Computed values

Crystal  Case  Theory  Remark  Result
a-InGaZnO (In:Ga:Zn = 1:1:2)  In atom (bonded to 4 O at 2.03 to 2.15 Å), defect-free, quenched sample 4  r2SCAN  such values missed their lab check, which had only other elements; a learned potential made the glass  quadrupole coupling C_Q of ¹¹⁵In -246 MHz; field-gradient asymmetry η 0.89
amorphous HfO2 with 6.7 OH per nm²  tetrakis(ethylmethylamido)hafnium adsorbed on a full inhibitor layer of aniline (bound by aniline + OH* → C6H6N* + H2O; 4.2 per nm²), 1.19 nm² cell  transition-state theory on HSE06-D3(BJ)//r2SCAN+rVV10  not checked against measurements; crowded by its periodic images; one patch of a glass that a learned potential made; with estimated vibrations  log10 of the rate constant of molecular desorption in s⁻¹ (150 °C) 11.2; log10 of the rate constant of molecular desorption in s⁻¹ (250 °C) 13.0
Sc-substituted anatase TiO2 with 2 Sc on the Ti sublattice and 1 vacancy on the O sublattice per 12 f.u.  lowest arrangement found, stress-free, space group P1  r2SCAN+rVV10  not checked against measurements  mean bond length of Ti 1.919 Å; effective coordination number of Ti 5.4; mean bond length of Sc 2.078 Å; effective coordination number of Sc 5.9
ZrSi2-type LuGe2  (101) top surface, current along [10-1], single crystal with fully diffuse surfaces  r2SCAN + a Boltzmann size-effect model  not checked against measurements; its bulk resistivity comes from a calculation that missed its lab check  thin-film resistivity at 295 K (5 nm thick) 28.5 μΩ cm; thin-film resistivity at 295 K (10 nm thick) 23.9 μΩ cm; thin-film resistivity at 295 K (20 nm thick) 21.5 μΩ cm